Task: estimate the DFT-r2SCAN result for La substituting for Zr in a stack of amorphous ZrO2 sandwiched between TiN(001) electrodes, with 5.2 nm⁻² of excess O (site in the amorphous ZrO2 film with 6 O bonds, 8.9 Å from the electrode's outermost plane at interface 1, 8.6×10¹³ cm⁻²) (remark: one site in one model).
Answer: electron transfer to the electrode from the defect (QTAIM/Bader), number of electrons -0.39, Bader effective charge of the La atom (negative = electrons gained) 2.16 e and shortest bond length of the La atom, to O 2.27 angstrom

Task: estimate the r²SCAN on r²SCAN+rVV10 geometries result for an M-phase (P21/c) HfO2 (011) film with 5 layers of metal ions and vacuum on both sides (unpassivated) (remark: not checked against measurements).
Answer: surface energy per unit area (mean of both faces) 1.9 J m-2, energy measured from that of the bulk P21/c monoclinic structure 888.3 meV per cation and vacuum-level difference ΔE_vac between the two sides (absolute value) 0.59 eV

Task: estimate the ωB97X-D3(BJ) result for gaseous WOS2 (name: oxodisulfidotungsten).
Answer: charge on the W atom from Hirshfeld population analysis (HPA) 0.70 e, charge on the O atom from Hirshfeld population analysis (HPA) -0.30 e and Hirshfeld charge q(S) per atom -0.20 e

Task: estimate the HSE06 ΔSCF on r²SCAN+rVV10 geometries result for a surface Zn atom (bonded to 3 O, and to N of the adsorbate; 1.5 Å below the adsorbate-free surface's top heavy atom) beside intact adsorbed HfCp(NMe2)3 on bare amorphous InGaZnO4 (coverage 0.86 per nm²) (remark: its lab check passed, but had no case like this; one small patch, and a learned potential made the glass).
Answer: ΔBE(Zn 2p3/2) vs. the substrate peak -0.04 eV

Task: estimate the r²SCAN-D4//ωB97X-D3(BJ) result for the gas-phase bond fission of AlHI2 yielding AlHI + I (remark: not checked against measurements).
Answer: bond dissociation energy (BDE) at 0 K 3.39 eV

Q: What does r²SCAN+rVV10//rev-vdW-DF2 give for CHC(CH)N* on Si-terminated CoSi2(111) precovered with 16.1 Si*/nm² (periodic surface cell of 1.12 square nanometres) (remark: the same calculation in rev-vdW-DF2 missed its lab check on clean surfaces)?
A: The formation energy relative to CH4(g), NH3(g) and H2(g) is 6.25 eV and the change in E_ads with respect to the pristine surface (positive = less strongly bound) is 1.50 eV.

Q: What does r²SCAN+rVV10//rev-vdW-DF2 give for Al(N(CH3)2)2Cl* → Al(N(CH3)2)2* + Cl* on the Al/Co-terminated CoAl(110) surface (remark: this method puts whole depositions too far uphill; the slab's lower magnetic state isn't used)?
A: The reaction energy with each species adsorbed separately is -0.08 eV.

Q: What does rev-vdW-DF2 give for SiCl3N(C(CH3)(NCH(CH3)2))(CH(CH3)2)(ad) on the (100) face of CoSi ending in a mixed Co–Si layer (remark: this method missed its lab check; a lower, chelated state may have been missed)?
A: The adsorption energy (negative values indicate binding) is -0.86 eV and the ΔEf (references: CH4(g), NH3(g), SiH4(g), HCl(g), H2(g)) is 2.86 eV.

Task: estimate the r²SCAN ΔSCF result for an O atom (neighbours Zn at 1.92 Å (which has 4 O), In at 2.02 Å (4 O), In at 2.05 Å (5 O); 2.64 Å from the defect) at an O vacancy holding one H (charge +1; as H on metal; the missing O was bonded to 3 In and 1 Zn; nearest metals Zn at 2.1 Å, In at 2.1 Å, In at 2.6 Å, In at 3.1 Å and In at 3.2 Å) in amorphous In-Zn mixed oxide with a molar In-to-Zn ratio of 1:2 (remark: not checked against measurements; a learned potential made the glass; without the cell's charged background, about 0.2 eV higher per unit of positive charge).
Answer: oxygen 1s core-level binding energy minus its mean value in the film without defects -0.09 eV

Q: What does B2GP-PLYP-D3(BJ)//ωB97X-D3(BJ) give for the gas-phase dissociative ionization e⁻ + In(NMe2)2 → In(NMe2) + NMe2⁺ + 2 e⁻ (remark: not checked against measurements; a ground state's spin is unsure; the ion is taken intact, though it has a lower isomer)?
A: The thermodynamic threshold (T = 0 K) is 9.39 eV.

Task: estimate the rev-vdW-DF2 result for the reaction MoCp(CO)* → Mo(Cp)* + CO* on Mo(321) (remark: this method missed its lab check; the barrier may be far too high, as the path may not begin at the reactant's lowest pose).
Answer: ETS − EIS, with the adsorbed reactant as initial state 0.77 eV

Task: estimate the HSE06 on r²SCAN geometries result for an O atom (bonded to 1 In, 1 Ga and 1 Zn; 2.77 Å from the defect) at an O vacancy holding one H (charge +1; as H on metal; the missing O was bonded to 1 In and 2 Ga; nearest metals In at 1.9 Å, Ga at 2.4 Å, Ga at 2.7 Å, Zn at 3.2 Å and Zn at 3.3 Å) in a-In–Ga–Zn–O with cation ratio In:Ga:Zn = 2:1:1 (remark: such values missed their lab check; a learned potential made the glass).
Answer: C_Q(¹⁷O) 5.35 MHz